DFT results

[PBE0-D3(BJ)/SMD//B3LYP-D4] the aqueous cleavage of the Si-N bond of Si(NH2)2F-NHSiH3 (a cluster model of silicon nitride) by H3PO4, 6 further explicit waters, etchant at 1 mol/L, an alternative to the lowest path found, associative path (remark: this method missed its lab check; ωB97M-V's Si-N barriers are far below those from measured etch rates): Gibbs free energy barrier at 25 °C (largest rise from the reactants or any preceding minimum) = 32.7 kJ/mol
[r2SCAN] non-crystalline Ga-Zn oxide of metal composition Ga:Zn = 1:2, Ga atom (bonded to 4 O at 1.80 to 1.87 Å) (the 3rd highest in coupling of 3 such), non-defective cell, melt-quench realization 2 (remark: such values missed their lab check; a learned potential made the glass): nuclear quadrupole coupling constant C_Q of ⁷¹Ga = -17.5 MHz, electric field gradient asymmetry parameter = 0.40
[r2SCAN] O at the Σ3 (112)[1-10] symmetric tilt grain boundary in bcc Mo, one solute atom per 0.73 nm² (remark: not checked against measurements): E(solute at its most stable site on either fracture surface) − E(solute on an interstitial site in bulk Mo) = -4.12 eV
[RPBE//rev-vdW-DF2] CH2OH* dissociation into CH2* and OH* on the Al/Sc-terminated Al3Sc(111) surface: activation energy from the adsorbed reactant = 0.62 eV
[optB88-vdW//rev-vdW-DF2] reaction 4 Ti(CH3)Cl3(g) + 5/2 [AlH(CH3)2]2(g) → TiAl2(s) + 3 TiCl4(g) + 3 Al(CH3)3(g) + 5 CH4(g) (remark: this method missed its lab check, putting depositions too far uphill): electronic energy change of the reaction, ΔE = -2.48 eV, ΔG_rxn (200 °C, each gas at 1 bar) = -4.49 eV, ΔG_rxn (300 °C, each gas at 1 bar) = -4.96 eV, ΔG_rxn (400 °C, each gas at 1 bar) = -5.41 eV
[r2SCAN+rVV10//rev-vdW-DF2] surface reaction SiH3I_ads → SiH3_ads + I_ads on CoSi(100), Co/Si termination (remark: the same calculation in rev-vdW-DF2 missed its lab check; it probably has a faster way to split; the slab's lower magnetic state isn't used): activation energy from the adsorbed reactant = 0.31 eV, transition-state energy referenced to the vapour-phase reactant = -1.95 eV
[optB88-vdW//rev-vdW-DF2] Al(CH3)Cp adsorbed on Al-terminated γ-TiAl(110) (remark: the same calculation in rev-vdW-DF2 missed its lab check): ΔE_f (vs. Al(s), CH4(g), H2(g)) = 5.14 eV
[HSE06 on r2SCAN geometries] non-crystalline In-Ga oxide of metal composition In:Ga = 1:1, 36 Ga atoms, non-defective cell, melt-quench realization 2 (remark: such values missed their lab check; a learned potential made the glass): all-site mean magnitude of C_Q (eQV_zz/h) for ⁷¹Ga = 18.2 MHz, average magnitude of C_Q(⁷¹Ga) for the 16 Ga atoms bonded to 4 O = 17.9 MHz, average magnitude of C_Q(⁷¹Ga) for the 19 Ga atoms bonded to 5 O = 19.0 MHz